transition-state theory with Eckart tunneling on PW6B95-D3(BJ)//ωB97X-D3(BJ) run on the gas-phase silylation SiCl(CH3)3 + SiH4 → CH3Si(CH3)2SiH3 + HCl (remark: not checked against measurements) finished: log10 of the rate constant in cm³ molecule⁻¹ s⁻¹ (100 °C, high-pressure limit) = -45.9, log10 of the rate constant in cm³ molecule⁻¹ s⁻¹ (200 °C, high-pressure limit) = -38.8, log10 of the rate constant in cm³ molecule⁻¹ s⁻¹ (300 °C, high-pressure limit) = -34.2, log10 of the rate constant in cm³ molecule⁻¹ s⁻¹ (400 °C, high-pressure limit) = -30.9
rev-vdW-DF2 run on SiI₂N(CH₃)₂* on Si-terminated TiSi(210) (cell axes b < c < a) (remark: some starts fell apart, so it may be short-lived) finished: net Bader charge on the adsorbate = -0.65 e, work function change on adsorption (one adsorbate per 0.97 nm²) = -0.31 eV, highest harmonic wavenumber of the adsorbate = 3033 cm-1
ωB97M-V without VV10//ωB97X-D3(BJ) run on gaseous SiF3O, name: trifluorosiloxy radical finished: dipole moment = 0.13 D
r2SCAN+rVV10//rev-vdW-DF2 run on elementary step CH₃C(O)CHC(CH₂)O* + * → CH₂C(O)CHC(CH₂)O* + H* on Ru(10-11) (remark: not checked against measurements) finished: reaction energy (each species adsorbed separately) = -0.65 eV
r2SCAN+rVV10 run on P42/nmc tetragonal HfO₂, Mg on 9.38% of cation sites, compensating O vacancies on 4.69% of O sites, relaxed lattice parameters and positions (zero stress), one Hf₂₉Mg₃O₆₁ SQS, no configurational averaging (remark: not checked against measurements; the tetragonal cell is distorted, and is tetragonal only on average; nearer to cubic than to tetragonal) finished: mean optical permittivity = 4.57
r2SCAN meta-GGA run on low-density a-InGaZnO₄ (ρ = 5.24 g/cm³), Zn atom (bonded to 4 O; 1.95 Å from the defect) at an O vacancy (charge +2; the missing O was bonded to 2 In, 1 Ga and 1 Zn; nearest metals Zn at 1.9 Å, Ga at 2.0 Å, In at 2.3 Å, In at 3.1 Å and In at 3.6 Å) (remark: not checked against measurements; a learned potential made the glass; includes a lasting rearrangement of the glass; without the cell's charged background, about 0.2 eV higher per unit of positive charge; with the core hole its sign may differ) finished: initial-state Zn 1s binding-energy shift (relative to its element's mean in the defect-free film) = 0.64 eV, initial-state Zn 1s binding-energy shift (relative to the same atom without the defect) = -0.01 eV
B3LYP-D4/C-PCM run on the intermediate in the aqueous oxidation of the Si-Ge bond of Si(GeH3)(OH)2-GeH3 (a cluster model of SiGe) by peracetic acid, 3 further explicit waters, etchant at 1 mol/L, multistep oxidation; at this point: adduct finished: Si-Ge distance (bond to the leaving group) = 2.413 Å
transition-state theory on optB88-vdW//r2SCAN+rVV10 run on bare W(110), reaction HfCp2Cl2 → C10H9Cl2Hf* + H* (by C-H scission; HfCp2Cl2 = dichlorobis(cyclopentadienyl)hafnium) at a full inhibitor layer of butanethiol (bound by BuSH → C4H9* + S* + ½ H2; 2.7 per nm²), 1.48 nm² cell, gas at 10 Pa (remark: not checked against measurements; assumes that the H is carried off; the inhibitors move aside, over an unknown barrier; with estimated vibrations) finished: log10 of the net rate per site in s⁻¹, ignoring competing reactions (150 °C) = -9.1, log10 of the net rate per site in s⁻¹, ignoring competing reactions (250 °C) = -7.8, log10 of the net rate per site in s⁻¹, ignoring competing reactions (350 °C) = -6.8
r2SCAN+rVV10 run on Ce-doped polar orthorhombic ZrO₂ (Pca2₁) with Ce on 6.25% of cation sites, (111) film, -3% epitaxial strain, one Zr₃₀Ce₂O₆₄ SQS supercell finished: density = 6.302 g/cm³, effective polar phonon frequency = 306 cm-1
HSE06 hybrid DFT run on S_Se in free-standing monolayer 2H-MoSe₂ (remark: not checked against measurements) finished: formation energy when neutral (from α-S and solid Se) = -0.30 eV
r2SCAN+rVV10 run on Sr adatom on free-standing graphene with a divacancy having 4 edge C atoms substituted by O, saddle-point geometry for through-sheet diffusion (remark: the highest hop lies on one face, not in the crossing) finished: distance from the sheet's mid-plane = 1.43 Å, Bader charge of Sr = 1.65 e, shortest Sr-O distance = 2.25 Å, shortest Sr-C distance = 2.76 Å, deformation energy of the sheet = 2.07 eV
DFT (PBEsol) run on cubic ZrN (Fm-3m, cubic), oxygen atoms randomly occupying nitrogen lattice sites, N-site fraction 12%, overall site fraction 5.8/100 finished: shortest distance from O to the nearest O = 3.11 Å, shortest distance from O to the nearest N = 3.15 Å, shortest distance from O to the nearest Zr = 2.27 Å, shortest distance from N to the nearest N = 3.18 Å, shortest distance from N to the nearest Zr = 2.19 Å, shortest distance from Zr to the nearest Zr = 3.08 Å
r2SCAN+rVV10//rev-vdW-DF2 run on NbBr* → Nb* + Br* on Si-terminated NbSi₂(10-12) (remark: this method puts whole depositions too far uphill; the surface itself rearranges) finished: reaction energy (each species adsorbed separately) = 0.55 eV
r2SCAN+rVV10 run on freestanding (101)-oriented ZrO₂ thin film 8 cation layers thick, cut from the ferroelectric orthorhombic Pca2_1 phase, [001] polar axis, 1×2 in-plane cell, 1 OH⁻ per 74 Å² cell bound to the positive side, each balanced by one H⁺ bound to the negative side (remark: not checked against measurements) finished: effective coordination number in cation layer 7 (counted from the polarization's positive face) = 6.2, effective coordination number in cation layer 8 (counted from the polarization's positive face) = 5.0
LAK on r2SCAN geometries run on Ga₂O₃ in the amorphous state, Ga atom (bonded to 5 O; 3.58 Å from the defect) at interstitial H (charge -1; as H on metal; nearest metals Ga at 1.5 Å, Ga at 1.9 Å, Ga at 2.9 Å, Ga at 3.2 Å and Ga at 3.3 Å) (remark: such values missed their lab check; a learned potential made the glass; usually not the lowest form at this charge) finished: quadrupole coupling C_Q of ⁷¹Ga = 14.1 MHz
HSE06 on r2SCAN+rVV10 geometries run on AgTaO3 (R-3c) finished: calculated band gap = 3.4 eV
HSE06 ΔSCF on r2SCAN+rVV10 geometries run on pristine (110) facet of rutile-type SnO₂, Cl atom (bonded to Sn of the surface) of the adsorbed product of the step MoO2Cl2 → MoO2Cl* + Cl*, adsorbed at an areal density of 0.78/nm² (remark: its lab check passed, but had no case like this; the product may have lower forms) finished: core-level Cl 2p3/2 binding energy (from the vacuum level of the adsorbate-free surface, calibrated to one measured line) = 204.26 eV
RPBE//rev-vdW-DF2 run on the reaction N2H4* → 2 NH2* on Ir(111) precovered with 13.6 F per nm², 1.03 nm² cell (remark: any barrier to entering the layer is left out; no saddle, and the path may rise further) finished: energy of the proposed path's top relative to the gas-phase reactant = -2.23 eV
RPBE on r2SCAN geometries run on hexagonal TaSi₂ (P6₂22, hexagonal), Ru(Ta) center (remark: not checked against measurements) finished: solution energy (against bulk Ru and bulk Ta) = 0.68 eV
RPBE on rescaled PBEsol geometries run on cubic TiN (Fm-3m, cubic), [011]-oriented step edge on the (100) face, unreconstructed single-layer step, vicinal (3 -1 1) surface, terrace width 4.5 Å, second most stable edge termination in PBEsol at mid-range chemical potentials, lowest-coordinated atom Ti (CN 3), deficit of 0.5 N atoms per period relative to bulk and terraces (remark: the same calculation in r2SCAN+rVV10 missed its lab check) finished: step formation energy per period (chemical potentials midway between the pure elements' limits) = 1281 meV, step formation energy per length (chemical potentials midway between the pure elements' limits) = 423.3 meV/Å, step formation energy per period (Ti-rich, at pure Ti's chemical potential) = 514 meV, step formation energy per period (N-rich, at pure N's chemical potential) = 2049 meV
r2SCAN+rVV10//rev-vdW-DF2 run on the reaction Si3H8* → SiH3SiHSiH3* + H* on Ni/Si-terminated NiSi(010) (axes b < a < c) (remark: not checked against measurements; an adsorbate has partly split; the surface itself rearranges; a bond is so stretched that an adsorbate may be little more than its pieces) finished: reaction energy (each species adsorbed separately) = -1.17 eV
PBEsol on HSE06 geometries run on anatase (TiO₂), V(Ti) center, spin-1/2 center with charge -3 and roughly C_2v symmetry (remark: this charge is never the stable one) finished: net spin on all the O atoms = 1.07 electrons, net spin on all the Ti atoms = -0.07 electrons
BEEF-vdW on rescaled rev-vdW-DF2 geometries run on Sn in place of one Mo atom 3.0 Å below the Mo(100) surface (remark: the same calculation in rev-vdW-DF2 missed its lab check on pure metals) finished: substitution energy (Sn taken from solid α-Sn, Mo returned to solid Mo) = 0.61 eV, segregation energy (from the like site 4.6 Å deep, negative if this site is favored) = -0.47 eV
PBEsol on r2SCAN+rVV10 geometries run on Al(111)/wz-Al₀.₆₇Sc₀.₃₃N(0001)/Al(111) heterostructure under short-circuit conditions, 8 cation planes thick, ordered alloy with zigzag chains of the rarer cation, fcc Al strained to fit the film, abrupt single-domain model, with 1/3 N removed for each outermost cation at its top interface, polarized away from the top interface (remark: not checked against measurements; an electrode reconstructed in the reference capacitor) finished: shift of the top interface's electron barrier from the stoichiometric interface's = -0.19 eV
r2SCAN+rVV10 run on tetragonal ZrO₂:Mg,W (P42/nmc, 3.12% Mg and 3.12% W relative to all cations), relaxed lattice parameters and positions (zero stress), one Zr₃₀MgWO₆₄ SQS, no configurational averaging (remark: not checked against measurements) finished: mean optical permittivity = 5.07
PBE0-D3(BJ)/SMD//B3LYP-D4 run on F⁻ attack on a GeCl₂(OH)-OGeH₃ cluster representing GeO₂ with Ge–O bond rupture in aqueous medium, 3 added explicit waters, c(etchant) = 1 mol/L, along the associative path (remark: this method missed its lab check; the change with temperature is unreliable) finished: log10 of the Eyring rate per bond in s⁻¹ (80 °C, 1 mol/L of etchant) = 5.5
CCSD(T)//PBE0-D3(BJ) run on gas-phase reaction Si(NHEt)(OMe)3 → SiH(OMe)3 + HN=CHMe (remark: not checked against measurements) finished: activation enthalpy at 298 K (one step) = 321.2 kJ/mol
DFT-LDA run on wurtzite Al0.67Sc0.33N with Hf on 4.17% of the cation sites and C on 4.17% of the anion sites, stress-free, one quasi-random Al30Sc16Hf2C2N46 cell, single domain (remark: not checked against measurements) finished: piezoelectric constant e33 = 3.28 C/m², piezoelectric constant e31 = -0.85 C/m², piezoelectric constant e15 = -0.21 C/m², piezoelectric constant e31,f of a clamped film = -3.54 C/m²
PBE0-D3(BJ)/SMD//B3LYP-D4 with no outer waters and a literature proton hydration energy run on the aqueous equilibrium [Al(C2O4)(H2O)4]⁺ ⇌ [Al(C2O4)(OH)(H2O)3] + H⁺, ligand, in any protonation state: oxalate (remark: the same calculation in ωB97M-V/SMD missed its lab check; the method's mean absolute error on like measurements is 4.1 log units) finished: pKa at 25 °C = 1.7
TASK on r2SCAN geometries run on 4H-SiC (P63mc) with Sb on 1.56% of the Si sites (7.6×10²⁰ cm⁻³), periodic array of neutral dopants, site beside 4 C (hexagonal), at the undoped r2SCAN lattice, site symmetry 3m, no spin-orbit coupling (remark: the same calculation in HSE06 missed its lab check; another form is close in energy, and other methods may prefer it) finished: calculated change in the band gap on doping (between the host-like band edges) = -0.041 eV
r2SCAN on r2SCAN+rVV10 geometries run on α-cristobalite SiO2(101) with 4.9 single silanols per nm², N atom (in a molecule with no bond to the surface; bonded to 2 N; accepting 2 H bonds from O) of intact adsorbed benzotriazole, coverage 0.61 per nm² finished: Bader charge of N (ground state) = -0.09 e, Bader charge of N (with the core hole, counting its charge) = -0.37 e, adsorbate's gain of Bader electrons with the core hole (which overstates the charge transfer) = 0.10
ωB97M-V//ωB97X-D3(BJ) run on gaseous GaMe2(CH2tBu), name: dimethyl(neopentyl)gallium finished: vertical ionization energy = 9.01 eV